{"formula": "TiP2", "sg": "Pnma", "case": "(011) surface", "xc": "r2SCAN", "work function [eV]": 4.93}
{"formula": "hcp Rh", "sg": "P63/mmc", "case": "(10-11) surface", "xc": "PBE", "work function [eV]": 5.08, "observed": "Rh (Fm-3m): work function = 4.72 eV (thermionic)"}
{"formula": "Li2BeSiO4", "sg": "Pc", "xc": "r2SCAN", "single-particle level of the hole polaron measured from the VBM [eV]": 2.38, "self-trapping energy E_ST of a hole [eV]": 0.83}
{"formula": "AlN, doped with 10^16 cm⁻³ Mg, grown at 1300 °C with anion share 1", "xc": "r2SCAN", "E_F(300 K) [eV]": 0.282, "acceptor energy level [eV]": 0.309}
{"formula": "Y3O4I", "sg": "No. 123", "xc": "r2SCAN", "computed bandgap [eV]": 2.23}
{"formula": "thallium aluminum sulfate", "sg": "No. 147", "xc": "r2SCAN", "density [g/cm3]": 4.32, "decomposition energy (negative if stable) [meV atom⁻¹]": -30, "atomisation energy per atom [eV/atom]": 4.72}
{"formula": "magnesium indium selenide", "sg": "No. 74", "case": "(110) slab", "xc": "HSE06, with the vacuum from r2SCAN+rVV10", "HSE06 ionization potential of the most stable surface [eV]": 6.28, "depth of the HSE06 conduction band minimum below the vacuum level [eV]": 5.14}
{"formula": "+2 charge state of defect configuration 891754 in 4H-SiC (2 Cl and 1 H added)", "xc": "r2SCAN", "total energy change from the initial state [eV]": -1.45}
{"formula": "3-fold V_O beside both dopants in (Zr, Sc) co-doped polar HfO2 with Δμ(O) = −2 eV", "xc": "r2SCAN (Freysoldt)", "thermal ionization energy of the first trapped electron [eV]": 2.01, "E_relax for the first trapped electron [eV]": 0.986, "binding energy E_b [eV]": 0.676}
{"formula": "BaY2Au3Si3", "sg": "No. 187", "xc": "PBE", "formation energy [eV/atom]": -0.78}
{"formula": "BaZrN2", "sg": "No. 129", "xc": "r2SCAN+rVV10", "average volume per atom [Å³ per atom]": 18.1}
{"formula": "Mg2Ni5CuB", "sg": "No. 107", "xc": "r2SCAN", "formation energy [eV/atom]": -0.22}
{"formula": "K4ZnP2", "sg": "No. 166", "xc": "HSE06", "computed E_g (direct) [eV]": 1.77}
{"formula": "TiN: the TiN(001) surface with 2 Cl and 1 H added, and 1 Ti removed, structure 287b42", "xc": "PBEsol", "total energy change from the initial state [eV]": -1.84}
{"formula": "indium antimonate", "sg": "No. 65", "xc": "r2SCAN+rVV10", "formation energy [eV/atom]": -1.77}
{"formula": "LuTaO4", "sg": "I41/a", "case": "(112) surface, against: SiC", "xc": "HSE06, with the vacuum from r2SCAN", "ionisation potential at the HSE06 level [eV]": 8.70, "depth of the HSE06 conduction band minimum below the vacuum level [eV]": 2.66}
{"formula": "Sc on nitride planes Al·Al·Al·Al·Al·Al·Al·Al·Al·Al·Al·Al·Al·Al on GaN at −1.4% strain, In in channel plane 4", "xc": "PBEsol", "remark": "planes in order from the GaN", "sheet carrier density [10¹²/cm²]": 40.2, "mean value of the barrier height [eV]": 1.38, "minimum nitride-plane buckling [Å]": 0.58, "electron gas depth [Å]": 7.57, "subband splitting energy [eV]": 1.05}
{"formula": "lanthanum fluorosulfide", "sg": "No. 129", "xc": "r2SCAN", "area-weighted mean surface energy from the Wulff construction [J/m^2]": 0.72, "area fraction of the dominant facet family in the Wulff shape [%]": 41, "flatness of the Wulff polyhedron": 1.19, "elongation of the Wulff shape": 1, "sphericity of the Wulff shape": 0.93, "formation energy E_f of 5 nm NPs [eV/atom]": -3.348}
{"formula": "Al2O3: α-Al2O3 with 1 C and 1 H added, and 1 Al and 2 O removed, in charge state +2, structure 7e2789", "xc": "PBEsol", "total energy change from the initial state [eV]": -0.51}
{"formula": "RaSeS", "sg": "No. 69", "xc": "r2SCAN+rVV10", "computed bandgap [eV]": 1.39}
{"formula": "SiC (Si knock-on, strain −1%)", "xc": "PBEsol", "Frenkel pair formation energy [eV]": 13.7}
{"formula": "LaAuBi", "sg": "F-43m", "xc": "r2SCAN", "magnetic moment per atom [μB/atom]": 0.00}
{"formula": "Ge:Ga ([Ga] = 10^20.22 cm⁻³) grown at 800 °C", "xc": "r2SCAN", "base-10 logarithm of the hole concentration per cm³": 20.22, "supersaturation in energy terms [eV]": -0.531}
{"formula": "NaAcTe2", "sg": "No. 225", "xc": "r2SCAN+rVV10", "formation energy [eV/atom]": -1.52}